a CoPSe(001) slab (P2_13) (13.8 Å slab) was studied in GGA-PBEsol, where its surface energy γ equals 1.30 J m⁻².
a STeW(001) slab (F-43m) (10.2 Å slab) was studied in r²SCAN+SOC (remark: doubtful: it includes the strain energy of another functional's geometry), where its surface energy γ equals 0.44 J m⁻².
a HfInIr2(100) slab (I4/mmm) (8.6 Å slab) was studied in GGA-PBEsol, where its surface energy γ equals 2.19 J m⁻².
The (010) surface of MnFe3Co (Imm2) (3.5 Å film) was studied in HSEsol (remark: doubtful: it includes the strain energy of another functional's geometry), where its surface energy γ equals 1.44 J m⁻².
a MgRhZr(001) slab (Pnma) (4.1 Å slab) was studied in PET-MAD-S 1.6 (machine-learned potential), where its surface energy γ equals 1.94 J m⁻².
Within HISS, a Mg5Ni(101) slab (P4/mmm) (9.0 Å slab) (remark: doubtful: it includes the strain energy of another functional's geometry) is found to have a surface energy γ of 0.86 J m⁻².
Within r²SCAN, a CoSe2(001) slab (C2/m) (8.0 Å slab) is found to have a surface energy γ of 0.82 J m⁻².
an AlSc5Zn4(101) slab (P4/mmm) (6.5 Å slab) was studied in PET-OMat-S (machine-learned potential), where its surface energy γ equals 1.36 J m⁻².
Within r²SCAN+D4, the (110) surface of CuIn3 (P21/m) (10.6 Å film) is found to have a surface energy γ of 0.67 J m⁻².
a Bi2HfMgPt2(110) slab (I-42d) (6.8 Å slab) was studied in PET-OMat-S (machine-learned potential), where its surface energy γ equals 0.95 J m⁻².
Within DFT-LDA, a CCdN2(11-20) slab (R-3m) (12.3 Å slab) (remark: doubtful: it includes the strain energy of another functional's geometry) is found to have a surface energy γ of 0.60 J m⁻².
Within DFT-LDA, a F6Ge2Pb(010) slab (C2/m) (13.9 Å slab) (remark: doubtful: it includes the strain energy of another functional's geometry) is found to have a surface energy γ of 0.09 J m⁻².
Within r²SCAN+SOC, a RhTa5(010) slab (Cmmm) (6.8 Å slab) (remark: doubtful: it includes the strain energy of another functional's geometry) is found to have a surface energy γ of 3.03 J m⁻².
Within GGA-PBEsol, a Cu5Mg(100) slab (C2/m) (7.8 Å slab) is found to have a surface energy γ of 1.84 J m⁻².
The (100) surface of Sr5SSe4 (I4/mmm) (4.4 Å film) was studied in HSE, where its surface energy γ equals 0.64 J m⁻².
a Ga4PtRu3(10-10) slab (R-3m) (6.1 Å slab) was studied in GGA-PBEsol, where its surface energy γ equals 2.22 J m⁻².
Within r²SCAN, a ScTi2Zn6(10-10) slab (P6/mmm) (12.7 Å slab) is found to have a surface energy γ of 1.75 J m⁻².
Within r²SCAN, a NbNiP2(11-20) slab (P6_3/mmc) (8.4 Å slab) is found to have a surface energy γ of 1.99 J m⁻².
Within r²SCAN, a PbS2Sn(010) slab (C2/m) (6.2 Å slab) is found to have a surface energy γ of 0.42 J m⁻².
Within BEEF-vdW, the (100) surface of SrIn8 (I4/mmm) (9.8 Å film) (remark: doubtful: it includes the strain energy of another functional's geometry) is found to have a surface energy γ of 0.41 J m⁻².
an AgBiSr(110) slab (F-43m) (5.0 Å slab) was studied in PET-MAD-S 1.6 (machine-learned potential) (remark: doubtful: this method may have relaxed the cell to another structure than the given one), where its surface energy γ equals 0.62 J m⁻².
an AlBa2PPt6(11-20) slab (R-3m) (13.1 Å slab) was studied in GGA-PBEsol, where its surface energy γ equals 1.14 J m⁻².
a CdPbSe4Zn2(100) slab (I-4) (15.3 Å slab) was studied in MACE-MPA-0+D3(BJ) (machine-learned potential), where its surface energy γ equals 0.40 J m⁻².
The (001) surface of A15 Fe (Pm-3n) (7.2 Å film) was studied in r²SCAN+rVV10 (remark: doubtful: it includes the strain energy of another functional's geometry), where its surface energy γ equals 2.72 J m⁻². In experiments on Fe (Im-3m), the mean surface energy is 2.1 J/m² (generally measured just below the melting point).